- (010) AlInN2 surface in Pna21, 10.0 Å thin film: HSE12s (remark: doubtful: it includes the strain energy of another functional's geometry) surface energy γ 1.98 J m-2
- (100) AlAg7 surface in I4/mmm, 4.0 Å thin film: r²SCAN+SOC (remark: doubtful: it includes the strain energy of another functional's geometry) surface energy γ 1.05 J m-2